Calculated properties

When a (010)-oriented surface of β-lutetium pyrosilicate (top layer Lu, then 2 O) is calculated with DFT-r2SCAN, the filled surface states above valence top is 0.39 eV, the empty surface states below conduction bottom is 0.65 eV and the tensile surface stress averaged over directions is 0.5 N/m.

We ran DFT-r2SCAN on a (001)-oriented surface of silica (P-1) (top layer O, then Si) and found that its filled surface states above valence top is 3.24 eV, its empty surface states below conduction bottom is 0.58 eV and its tensile surface stress averaged over directions is -0.1 N/m.

When a (010)-oriented surface of lithium orthotantalate (Pmn21) (top layer 2 Li, then 2 O) is calculated with DFT-r2SCAN, the filled surface states above valence top is 0.17 eV, the empty surface states below conduction bottom is 0.17 eV and the tensile surface stress averaged over directions is -0.2 N/m.

When a (010)-oriented surface of Sr2Mn(PO4)(P2O7) (P21/c) (top layer Sr (out of SrMnPO3), then O, O (out of PO3), O, PO2 (out of PO3), MnPO (out of SrMnPO) and 2 O) is calculated with r2SCAN+U, the filled surface states above valence top is 0.35 eV, the empty surface states below conduction bottom is 0.27 eV and the tensile surface stress averaged over directions is 1.2 N/m.

We ran DFT-r2SCAN on a (130)-oriented surface of lithium ozonide (Imm2) (top layer O, then LiO) and found that its filled surface states above valence top is 0.23 eV and its tensile surface stress averaged over directions is -0.2 N/m.

We ran DFT-r2SCAN on a (21-32)-oriented surface of strontium calcium oxide SrCa2O3 (P-3m1) (top layer SrCa2O3, then SrCa2O3) and found that its filled surface states above valence top is 0.23 eV, its empty surface states below conduction bottom is 0.65 eV and its tensile surface stress averaged over directions is 0.8 N/m.

When the (0001) surface of NiSnTeO6 (P-31c) (ending in half a plane of NiTe over 3 O) is calculated with r2SCAN+U, the filled surface states above valence top is 1.09 eV and the tensile surface stress averaged over directions is -1.6 N/m.

We ran DFT-r2SCAN on a (110)-oriented surface of Sb6O7(SO4)2 (Ccc2) (top layer a half layer of O, then S (out of OS), O, O (out of OS), O, Sb, a half layer of O and Sb) and found that its filled surface states above valence top is 0.53 eV, its empty surface states below conduction bottom is 0.17 eV and its tensile surface stress averaged over directions is -0.1 N/m.

When a (100)-oriented surface of calcium metatantalate (Pnma) (top layer 2 O, then Ca) is calculated with DFT-r2SCAN, the filled surface states above valence top is 0.81 eV and the tensile surface stress averaged over directions is -1.7 N/m.

We ran DFT-r2SCAN on a (10-10)-oriented surface of Ba3Ta6Si4O26 (P-62m) (top layer 2 O, then Ba) and found that its filled surface states above valence top is 1.23 eV and its tensile surface stress averaged over directions is 1.7 N/m.

We ran DFT-r2SCAN on a (30-1)-oriented surface of lanthanum erbium sulfide LaEr3S6 (P21/m) (top layer 2 S, then S) (remark: 4f levels left out) and found that its filled surface states above valence top is 0.49 eV, its empty surface states below conduction bottom is 0.20 eV and its tensile surface stress averaged over directions is 1.1 N/m.

We ran DFT-r2SCAN on a (10-1)-oriented surface of alpha-strontium germanate (top layer O, then Sr) and found that its filled surface states above valence top is 0.64 eV and its tensile surface stress averaged over directions is 0.1 N/m.

We ran DFT-r2SCAN on a (100)-oriented surface of barium aluminum sulfide BaAl4S7 (Pmn21) (top layer a half layer of BaS, then AlS2) and found that its filled surface states above valence top is 0.53 eV, its empty surface states below conduction bottom is 0.26 eV and its tensile surface stress averaged over directions is -0.3 N/m.

We ran DFT-r2SCAN on a (10-10)-oriented surface of KNaTeO3·3H2O (P31c) (top layer 2 O, then H) and found that its filled surface states above valence top is 0.13 eV and its tensile surface stress averaged over directions is 0.4 N/m.

When the (2-1-14) surface of Cr2S3 (P-31c) (ending in 3 S over 4 Cr) is calculated with DFT-r2SCAN, the filled surface states above valence top is 0.30 eV, the empty surface states below conduction bottom is 0.22 eV and the tensile surface stress averaged over directions is 0.9 N/m.

We ran DFT-r2SCAN on the (01-15) surface of SmCuO2 (R-3m) (ending in half a plane of Cu over SmO2) (remark: 4f levels left out) and found that its filled surface states above valence top is 0.12 eV, its empty surface states below conduction bottom is 0.69 eV and its tensile surface stress averaged over directions is 1.0 N/m.

When a (110)-oriented surface of trirutile-type magnesium bismuthate (top layer 3 O, then Bi4Mg2O6) is calculated with DFT-r2SCAN, the filled surface states above valence top is 0.31 eV and the tensile surface stress averaged over directions is 0.4 N/m.

When the (01-11) surface of ScAl2F9 (P-3m1) (ending in half a plane of F over F and ScAl2F6) is calculated with DFT-r2SCAN, the filled surface states above valence top is 2.33 eV, the empty surface states below conduction bottom is 0.44 eV and the tensile surface stress averaged over directions is 1.2 N/m.

We ran DFT-r2SCAN on a (10-1)-oriented surface of lanthanum zinc pentaborate (P21/c) (top layer O, then O, B (out of BO2), 2 O (out of BO2), O, B, BO, Zn, B and LaO3) and found that its filled surface states above valence top is 0.70 eV, its empty surface states below conduction bottom is 0.37 eV and its tensile surface stress averaged over directions is 0.4 N/m.

We ran DFT-r2SCAN on a (001)-oriented surface of AgVOF4 (P21/c) (top layer F, then O) and found that its filled surface states above valence top is 0.16 eV and its tensile surface stress averaged over directions is -0.1 N/m.

When a (11-20)-oriented surface of neodymium copper tin sulfide Nd3CuSnS7 (P63) (top layer Nd, then a half layer of Nd and 2 S) is calculated with DFT-r2SCAN (remark: 4f levels left out), the filled surface states above valence top is 0.19 eV, the empty surface states below conduction bottom is 0.47 eV and the tensile surface stress averaged over directions is 0.1 N/m.

We ran DFT-r2SCAN on a (001)-oriented surface of InPO4·2H2O (P21/c) (top layer H (out of OH2), then OH (out of OH2), O, O, P, InOH, O2H, O2H, InOH, P, O, O and OH2) and found that its filled surface states above valence top is 0.72 eV and its tensile surface stress averaged over directions is 0.7 N/m.

When a (100)-oriented surface of barium titanium sulfide Ba2TiS4 (Pnma) (top layer Ba, then 2 S, S, Ti and BaS) is calculated with r2SCAN+rVV10, the filled surface states above valence top is 0.38 eV and the tensile surface stress averaged over directions is 0.3 N/m.

When a (001)-oriented surface of orthorhombic calcium stannate (top layer 2 O, then O) is calculated with DFT-r2SCAN, the filled surface states above valence top is 0.40 eV, the empty surface states below conduction bottom is 0.61 eV and the tensile surface stress averaged over directions is 2.7 N/m.

When a (001)-oriented surface of strontium magnesium oxide SrMgO2 (Pnma) (top layer O, then SrMg) is calculated with DFT-r2SCAN, the filled surface states above valence top is 0.53 eV, the empty surface states below conduction bottom is 0.46 eV and the tensile surface stress averaged over directions is -1.6 N/m.

When a (110)-oriented surface of Ga2Ge2O7 (C2/m) (top layer 2 O, then Ga) is calculated with DFT-r2SCAN, the filled surface states above valence top is 0.59 eV, the empty surface states below conduction bottom is 0.11 eV and the tensile surface stress averaged over directions is 5.6 N/m.

When the (10-1) surface of Ca6Sb3P (P21/c) (ending in Ca over Ca and Ca) is calculated with r2SCAN+rVV10, the filled surface states above valence top is 0.21 eV and the tensile surface stress averaged over directions is 0.1 N/m.

When a (11-20)-oriented surface of potassium hexafluoroiridate(V) (R-3) (top layer F, then F, F and KIr) is calculated with DFT-r2SCAN, the filled surface states above valence top is 0.17 eV and the tensile surface stress averaged over directions is 0.1 N/m.

When a (010)-oriented surface of C16H10AgClN2O4 (Pc) (top layer O, then 2 H (out of C2H2N2), 2 C (out of C2H), ClO (out of C2H2ClO), C2H2O2, C2H2 (out of C2H2ClO), H (out of C2H), H, AgC2, 2 C, C2N2 (out of C2H2N2) and CH2) is calculated with r2SCAN+rVV10, the filled surface states above valence top is 0.35 eV and the tensile surface stress averaged over directions is 0.1 N/m.

We ran DFT-r2SCAN on the (010) surface of CaH4As2O8 (P-1) (ending in half a plane of H over H and O) and found that its filled surface states above valence top is 0.39 eV and its tensile surface stress averaged over directions is 0.6 N/m.

We ran r2SCAN+rVV10 on the (101) surface of BaLaCuSe3 (Pnma) (ending in Cu over half a plane of Se and Se) and found that its filled surface states above valence top is 0.54 eV and its tensile surface stress averaged over directions is 0.6 N/m.

When a (001)-oriented surface of magnesium hafnium oxide MgHf2O5 (Cmcm) (top layer a half layer of MgO, then O) is calculated with DFT-r2SCAN, the filled surface states above valence top is 0.33 eV, the empty surface states below conduction bottom is 0.47 eV and the tensile surface stress averaged over directions is 0.3 N/m.